DFT results

## 4H polytype of SiC (P6₃mc) in which manganese occupies 1.56% of the silicon sites (7.6×10²⁰ dopants per cm³), periodic array of neutral dopants, site beside 4 C (quasi-cubic), at the undoped r2SCAN lattice, site symmetry 3m, no spin-orbit coupling
r2SCAN results
remark: not checked against measurements; another form is close in energy, and other methods may prefer it
share of the conduction band edge on Mn: 20 %
spin splitting of the conduction band edge (minority minus majority): -0.199 eV

## COOH adsorbed at Ru(0001) with 1.9 nm⁻² of pre-adsorbed chd, 1.59 nm² cell, chd: 1,3-cyclohexadiene
rev-vdW-DF2 results
remark: this method missed its lab check on clean surfaces; the clean surface's cell may differ in width
change in adsorption energy from the clean surface (positive if weaker): 0.01 eV

## 4H-SiC, complex of aluminum replacing silicon and chlorine replacing carbon, 4H polytype, charge -1, spin 1/2, on the hexagonal site of C and the quasi-cubic site of Si, about C1 symmetry, nucleus: Cl with 2 Si at 2.17 to 2.47 Å and 1 Al at 2.25 Å, part of the defect, 2.47 Å from the atom with the most spin
PBEsol on HSE06 geometries results
remark: the isotropic part lacks core polarization; in a test radical the isotropic part was over 25% off the all-electron value
isotropic ³⁵Cl hyperfine coupling a: 37.9 MHz
axial ³⁵Cl hyperfine coupling b (A∥ = a + 2b): 2.15 MHz

## Al3Sc in Pm-3m, randomly placed In atoms on Al sites, 5.8 per 100 lattice sites, or 8% of the Al sites
PBEsol results
root-mean-square displacement of the atoms from their lattice sites: 0.05 Å
largest principal strain against the perfect crystal at equal volume (in any cell, uncertain by up to 2 points): 0.1 %